Simulation summary

| compound | space group | case | theory | result | experimental value |
|---|---|---|---|---|---|
| cubic CsTlF3 | Fm-3m | - | DFT (r2SCAN) | magnetization M 0.00 μB per atom | - |
| tetragonal NaCrF4 | P-421m | - | DFT (r2SCAN) | maximum altermagnetic spin splitting 0.04 eV; avg. altermagnetic splitting ΔE_avg 0.010 eV; energy of the lowest non-altermagnetic order relative to the lowest altermagnetic order -0.1 meV per magnetic atom | - |
| monoclinic Li2Mn3O2Se2 | P21/m | - | DFT (r2SCAN) | calculated density 4.59 g cm⁻³; cohesive energy 4.09 eV atom⁻¹ | - |
| rhombohedral Zr2Fe3Pt | R-3m | - | DFT-PBE | magnetization M 0.00 μB per atom | - |
| orthorhombic CaRuRh2B2 | Cmmm | - | DFT (r2SCAN) | volume 13.0 Å³ per atom | - |
| hexagonal Ti2Fe3Al | P63/mmc | - | DFT (r2SCAN) | calculated density 5.94 g cm⁻³; E_compound − E_competing phases -29 meV/atom; cohesive energy 4.80 eV atom⁻¹; Fermi-level density of states 0.44 per eV per atom | - |
| vacancy-ordered double perovskite cesium hafnium bromide | Fm-3m | - | DFT-PBE | volume 39.4 Å³ per atom | - |
| cubic NaCaN | F-43m | - | DFT (r2SCAN) | calculated density 2.63 g cm⁻³; E_compound − E_competing phases 118 meV/atom; cohesive energy 3.10 eV atom⁻¹ | - |
| tetragonal V2ReO6 | P42/mnm | - | r2SCAN+U | magnetization M 0.56 μB per atom | - |
| K3Mo6Te6F | P-6m2 | - | r2SCAN+rVV10 | E_f -0.81 eV atom⁻¹ | - |
| triclinic copper(I) perrhenate | P-1 | without spin polarization | DFT (r2SCAN) | calculated density 2.61 g cm⁻³; cohesive energy 5.19 eV atom⁻¹ | CuReO4 (phase not stated): density 5.7 g/cm³ |
| RhI2Br | C2/m | - | hybrid DFT (HSE06) | theoretical VBM–CBM gap 1.78 eV | - |